Simulation summary

polar orthorhombic (Pca21) HfO2 with Gd on 6.25% of the cation sites, Si on 3.12% of the cation sites and compensating vacancies on 1.56% of the O sites, stress-free, one quasi-random Hf29Gd2SiO63 cell by DFT (PBEsol) -> ⟨ε^S⟩, static relative permittivity 23.2, static k value along the long a-axis at fixed strain 20.1, clamped static relative permittivity along b 24.9, κ along the polar axis c (static, fixed strain) 24.5
SiCH3 adsorbed on Si-terminated tetragonal MoSi2(112) by rev-vdW-DF2 (remark: this method missed its lab check; the surface itself rearranges) -> E_f [CH4(g)/SiH4(g)/H2(g) reference] -0.17 eV
HfRhSn [P-62c], r2SCAN structure by r²SCAN + spin-orbit coupling + Boltzmann transport with a constant mean free path (remark: the same calculation in r2SCAN missed its lab check; so anisotropic that a polycrystal's value can lie far from the mean) -> ordinary Hall effect (OHE) coefficient in a weak a-axis magnetic field at 295 K (negative for electrons) -4.46 ×10⁻¹⁰ m³/C, R_H (ordinary, B → 0, B ∥ c, T = 295 K, negative if electron-like) -28.8 ×10⁻¹⁰ m³/C, direction-averaged ordinary low-field Hall coefficient R_H at 295 K (negative for electrons) -12.6 ×10⁻¹⁰ m³/C
wurtzite AlN [P63mc], N on Al's site, charge +1, spin 1/2, about Cs symmetry, nucleus: N with 1 N at 1.45 Å and 3 Al at 1.98 to 2.09 Å, 1.45 Å from the atom with the most spin, mean of 2 alike by HSE06 hybrid DFT -> a_iso(¹⁴N) 1.83 MHz, ¹⁴N dipolar HFCC A_dip (A∥ = A_iso + 2A_dip) 4.64 MHz, quadrupolar coupling constant C_Q for nitrogen-14 5.95 MHz, electric field gradient asymmetry parameter 0.17, Voronoi spin population of the atom 0.070 electrons, s contribution to the site's PAW-sphere spin magnetisation 0.001 electrons
Si(100)-p(2×2) (clean, buckled dimers), surface Si atom (bonded to 3 Si, and to N of the adsorbate; 0.4 Å below the adsorbate-free surface's top heavy atom) beside intact adsorbed pyridine, θ = 0.85 nm⁻² by r²SCAN on r²SCAN+rVV10 geometries -> ground-state q_Bader(Si) 0.32 e, Bader charge on core-ionised Si, counting the hole's positive charge -0.49 e
the reaction WBr5* → WBr4* + Br* on W(110) by rev-vdW-DF2 (remark: this method puts whole depositions too far uphill) -> ΔE_r (each adsorbed species calculated separately) -1.13 eV
amorphous multicomponent oxide with In, Ga and Zn cations in a mole ratio of 2:1:3, O atom (neighbours Zn at 2.00 Å (which has 4 O), In at 2.07 Å (5 O), In at 2.18 Å (6 O), In at 2.20 Å (4 O); 2.6 Å from the defect) at an O vacancy (charge +1; the missing O was bonded to 2 In and 2 Zn; nearest metals Zn at 2.0 Å, In at 2.1 Å, In at 2.4 Å, Zn at 2.8 Å and In at 3.4 Å) by r2SCAN meta-GGA (remark: not checked against measurements; a learned potential made the glass; it may ionize in a larger cell; this form is never the stable one in HSE06) -> isotropic ¹⁷O hyperfine constant a_iso -60.0 MHz, ¹⁷O hyperfine principal value (smallest in magnitude) -51.2 MHz, intermediate-magnitude ¹⁷O A-tensor principal component -51.6 MHz, principal value of A(¹⁷O) with the largest magnitude -77.2 MHz
single Al adatom on freestanding monolayer graphene with a divacancy edged by 4 alternating N and O dopants by r²SCAN+rVV10 (remark: this method missed its lab check) -> adsorption energy at the most stable site, relative to the isolated atom (positive = bound) 3.89 eV, E_f at the lowest-energy site (μ_Al = bulk Al) -0.15 eV, most favourable site energy, adatom on the perfect sheet taken as zero -2.82 eV
freestanding (101)-oriented tetragonal HfO2 (P42/nmc) thin film with a thickness of 6 cation layers, indexed on a 3.6 × 3.6 × 5.2 Å cell, 1×2 cell, bare, doped with 2 Al for Hf and 1 O vacancy per 89 Å² cell, dopants in the outermost cation layer by PBEsol on r²SCAN+rVV10 geometries (remark: not checked against measurements) -> E_sol(Al) w.r.t. α-Al₂O₃ and monoclinic HfO2 0.356 eV per Al, ΔE_vac(doped) − ΔE_vac(undoped) with ΔE_vac taken as dopant-side face minus far face -0.12 eV
decomposition of adsorbed Ru(CO)2 to adsorbed Ru(CO) and CO over the ruthenium (0001) surface with 7.9 preadsorbed CO per square nanometer, supercell area of 1.02 nm² by RPBE//rev-vdW-DF2 (remark: this method puts whole depositions too far uphill; an adsorbed state may be short-lived) -> ΔE_r (each adsorbed species calculated separately) 0.91 eV
chlorinated (0001) surface of α-Al2O3 bearing 5.1 terminal chlorine atoms and 5.1 bridging OH groups per square nanometer, etch step *AlCl + *O + HF(g) + HF(g) → *AlCl-F + *O-H + HF(g) (HF splitting its H-F bond over AlCl and O, with a second HF as the proton's relay), cell area 1.37 nm² by rev-vdW-DF2//r²SCAN+rVV10 (remark: not checked against measurements) -> total binding energy of the two coadsorbed reactants relative to the free molecules and surface (negative if bound) -0.81 eV, E_rxn (non-interacting products minus non-interacting reactants) -0.54 eV, overall reaction energy at the best site identified (reactants and products both separated) -0.66 eV, energy of the adsorbed products relative to the separated reactants -1.01 eV, desorption energy of the gas-phase product 0.47 eV
α-quartz SiO2(0001) with a silanol number of 9.7 OH/nm² (all geminal), etch step (*O)2Si(OH)2 + H2O(g) + NH3(g) → (*O)Si(OH)3 + *OH + NH3(g) (H2O breaking the Si-O back bond, with NH3 as the proton's relay), cell area 1.44 nm² by HSE06-D3(BJ)//r²SCAN+rVV10 (remark: not checked against measurements; a better way to the gas may need less) -> desorption energy of the gas-phase product 0.37 eV
an N vacancy near the interface of pseudomorphic Al0.25Ga0.75N on GaN(0001), 1.0 Å into the Al0.25Ga0.75N from interface 1, the Ga face, (0001), of GaN against Al0.25Ga0.75N, total charge +2, reaction: H in the N vacancy → the vacancy + H on a nearby anion by r2SCAN meta-GGA (remark: one path at one site in one model; the products have a lower arrangement; only H's modes are counted; not checked against measurements) -> vibrational zero-point term in the forward activation barrier for ¹H 0.015 eV, zero-point energy correction to the forward activation energy, with deuterium 0.010 eV, change in reverse barrier height due to zero-point energy, H case -0.158 eV, change in reverse barrier height due to zero-point energy, D case -0.112 eV, ΔZPE of reaction for H 0.173 eV, zero-point vibrational energy (ZPVE) correction to the energy of reaction, deuterium case 0.122 eV
gas-phase complex formed between AlF3 and CH3CH(CH3)OH before protolysis releases HF and leaves Al(CH3CH(CH3)O)F2, spin-zero state by ωB97M-V//ωB97X-D3(BJ) (remark: not checked against measurements) -> enthalpy relative to the separated reactants at 298 K -153.4 kJ/mol
reaction Ir(C2H4)2(acac)* + O* → Ir(CH3C(O)CC(CH3)O)(C2H4)2* + OH* on Ir(211), acac: acetylacetonate by harmonic transition-state theory on rev-vdW-DF2 (remark: this method missed its lab check on barriers) -> log10 of the forward rate coefficient in s⁻¹ per surface site at 200 °C, for unit coverages of the reactants -3.4, log10 of the forward rate coefficient in s⁻¹ per surface site at 300 °C, for unit coverages of the reactants -0.6, log10 of the forward rate coefficient in s⁻¹ per surface site at 400 °C, for unit coverages of the reactants 1.5, log10 of the site-normalized backward rate constant in s⁻¹ at unit coverages, 300 °C -13.4
amorphous multicomponent oxide with In, Ga and Zn cations in a mole ratio of 10:1:1, In atom (with a share of the trapped electrons; neighbours O at 2.12, 2.13, 2.15 and 2.35 Å; nearest metal Zn at 3.00 Å; 2.68 Å from the defect) at interstitial H (charge -1; as a hydroxyl; nearest metals In at 2.6 Å, In at 2.7 Å, In at 2.7 Å, In at 2.8 Å and In at 2.9 Å) by HSE06 on r²SCAN geometries (remark: such values missed their lab check, which had only other elements; a learned potential made the glass; it may ionize in a larger cell; metals trap two of the electrons, and in HSE06 such forms are almost never as stable as charge +1) -> indium-115 quadrupolar coupling C_Q 150 MHz, quadrupolar asymmetry parameter η_Q 0.45
amorphous multicomponent oxide with In, Ga and Zn cations in a mole ratio of 1:1:4, O atom (bonded to 1 In and 3 Zn at 1.99 to 2.18 Å), melt-quench model no. 4, without defects by r²SCAN with semicore states (remark: such values missed their lab check; a learned potential made the glass) -> C_Q(¹⁷O) -2.09 MHz
SiO2 on the polar planes of GaN, Ga atom (bonded to 3 N at 1.93 to 1.95 Å; 1.9 Å from the defect's centre; 5.9 Å into the GaN from the interface at the Ga face (0001) of GaN) at an N vacancy (charge +1; 5.9 Å into the GaN from the interface at the N face (000-1) of GaN) in a stack by r²SCAN ΔSCF on HSE06 geometries (remark: atoms' shifts narrowly missed their lab check; one small model of the interface) -> Ga 2p core-level shift relative to the mean binding energy inside defect-free GaN 0.57 eV
amorphous indium-gallium oxide (1:1 In:Ga), H atom (of a hydroxyl; nearest O at 0.980 and 1.80 Å; its O has Ga at 1.89 Å (which has 3 O), In at 2.16 Å (7 O)) at an O vacancy holding two H (charge +2; as one H on metal and a hydroxyl; the missing O was bonded to 1 In and 2 Ga; nearest metals Ga at 1.6 Å, In at 2.1 Å, Ga at 2.7 Å, Ga at 3.0 Å and In at 3.2 Å) by LAK on r²SCAN geometries (remark: such values missed their lab check, which had only other elements; a learned potential made the glass) -> ²H NMR quadrupolar coupling parameter C_Q 0.248 MHz, quadrupolar asymmetry parameter η_Q 0.07
thermal atomic layer deposition of Mo on Mo(111) using Mo((CH3)3CN)2(N(CH3)2)2 followed by O3, doses: 10 Pa for 2 s then 100 Pa for 10 s, with 5 s purges by a mean-field microkinetic model on rev-vdW-DF2 (worse than guessing on published processes) (remark: this model missed its lab check; the model has no sink for the precursor's carbon, so any that stays limits growth; saturation is unsure, as dense layers rebuild the surface; by-products leave only because the model's crowding weakens their binding; self-limited growth) -> net growth per cycle of molybdenum at a deposition temperature of 400 °C 2.6 atoms/nm²
gas-phase dissociative ionization e⁻ + Mo(NtBu)Me2 → MoMe2 + NtBu⁺ (rearranged) + 2 e⁻ by ωB97M-V//ωB97X-D3(BJ) (remark: not checked against measurements) -> E_th (thermochemical, 0 K) 10.43 eV
Ni3Al [Pm-3m], interstitial C (C_i) diffusion, CH4 and H2 partial pressures of 1 bar each, dilute-solution approximation, compound formation neglected by RPBE + harmonic transition-state theory on rescaled r²SCAN geometries and vibrations (remark: not checked against measurements; run without spin, though r2SCAN would give the crystal moments; beyond the dilute limit, so only a formal value) -> log₁₀[Φ/(atoms m⁻¹ s⁻¹)] at 400 °C 3.0, log₁₀[Φ/(atoms m⁻¹ s⁻¹)] at 800 °C 12.6
the reaction HCl* → Cl* + H* on Al/Ni-terminated NiAl(110) precovered with 8.5 Cl per nm², 0.94 nm² cell by harmonic transition-state theory on r²SCAN+rVV10//rev-vdW-DF2 (remark: the same calculation in rev-vdW-DF2 missed its lab check on clean surfaces' barriers; the barrier may be too high, as the path starts above the reactants' lowest state) -> log₁₀ of the forward rate constant k_f (s⁻¹) at 200 °C 0.9, log₁₀ of the forward rate constant k_f (s⁻¹) at 300 °C 2.6, log₁₀ of the forward rate constant k_f (s⁻¹) at 400 °C 3.9, log10 of the site-normalized backward rate constant in s⁻¹ at unit coverages, 300 °C 6.2, common logarithm of the reaction probability per surface collision from the gas phase at 300 °C, layer blocking not included -10.0
gaseous In(SiH3)3⁻, doublet, anion of: tris(silyl)indium by ωB97X-D3(BJ) -> Hirshfeld charge on In -0.05 e, Hirshfeld charge on each silyl ligand -0.32 e, Hirshfeld atomic spin population of indium 0.66, Hirshfeld spin population on each silyl ligand 0.11
substitutional B on the Ti site 1.0 Å below the Si-terminated C49-TiSi2(021) surface, axes a < c < b, B relaxes off the site by RPBE on rescaled rev-vdW-DF2 geometries (remark: the same calculation in rev-vdW-DF2 missed its lab check on pure metals; the real surface would probably be partly covered by its own adatoms; a host atom moved far off its site; metastable, as a structure with a displaced host atom lies lower) -> E_subst for B replacing Ti, with μ(B) = E(BH3, gas) − (3/2)E(H2, gas) and μ(Ti) = E(solid Ti) per atom 2.21 eV
amorphous InGaZnO4 (a-InGaZnO4), Ga atom (neighbours O at 1.86, 1.88 and 1.89 Å; H at 1.56 Å; nearest metal Ga at 3.05 Å; 1.56 Å from the defect) at an O vacancy holding two H (charge +1; as one H on metal and a hydroxyl; the missing O was bonded to 1 In and 2 Ga; nearest metals Ga at 2.0 Å, Ga at 2.2 Å, In at 2.3 Å, Zn at 2.9 Å and Zn at 3.0 Å) by LAK on r²SCAN geometries (remark: not checked against measurements; a learned potential made the glass; it may ionize in a larger cell; the isotropic part lacks core polarization; this form is never the stable one in HSE06) -> ⁶⁹Ga isotropic hyperfine coupling constant 170 MHz, principal ⁶⁹Ga hyperfine coupling constant of smallest magnitude 163 MHz, principal value of A(⁶⁹Ga) with the second-largest magnitude 163 MHz, largest-magnitude principal value of the ⁶⁹Ga hyperfine tensor 185 MHz
P21/c monoclinic phase of ZrO2 with Sr dopants at 3.12% of cation sites and charge-neutralizing O vacancies at 1.56% of sites, -3% biaxial strain relative to the polar phase's (001) plane, lowest-energy orientation for this phase, one Zr31SrO63 SQS cell by r²SCAN+rVV10 -> mean Z* of Sr 2.71 e, mean Z* of Zr 5.29 e, mean Z* of O -2.65 e
H2O2 + GeH(OH)3 → H2O + Ge(OH)4 (in water), undissociated solutes at 1 mol L⁻¹ in pure water, no explicit solvent molecules by LC-ωPBE-D3(BJ)/SMD//B3LYP-D4 (remark: checked against only a few measurements) -> G(products) − G(reactants) at 25 °C -374.5 kJ/mol
rutile TiO2 codoped with 1 Ca_Ti and 2 F_O per 16 f.u., energetically most favorable arrangement found, stress-free (P1), referred to the ideal rutile cell with a ≤ b by DFT-LDA (remark: the same calculation in PBEsol on the r2SCAN+rVV10 structure missed its lab check; the rutile cell can't hold a distortion that may lower it) -> optical relative permittivity parallel to a 6.73, electronic dielectric constant ε_∞ along b 6.69, high-frequency relative permittivity parallel to the c axis 7.77
gas-phase reaction CH3CCC(CH3)O → CH3CCCO + CH3 by PBE0-D3(BJ) -> ΔH_r(T = 298 K) 335.4 kJ/mol, entropy change of the reaction at 298 K and 1 bar 159 J/(mol K)
reaction Rh(CH2CHCHCH2)(Cp)* + O* → Rh(Cp)* + CH2CHCHCH2O* on Rh(111) by rev-vdW-DF2 (remark: this method missed its lab check; DFT didn't follow the whole path) -> E_TS − E_IS, with the reactants adsorbed separately as the initial state 2.15 eV
gas-phase reaction GeH2(NH2Me) → GeH2 + MeNH2 by a collision-limit estimate on PBE0-D3(BJ) (remark: not checked against measurements) -> log10 of an upper bound on the high-pressure rate constant in s⁻¹ at 200 °C 4.5, log10 of an upper bound on the high-pressure rate constant in s⁻¹ at 300 °C 6.7, log10 of an upper bound on the high-pressure rate constant in s⁻¹ at 400 °C 8.2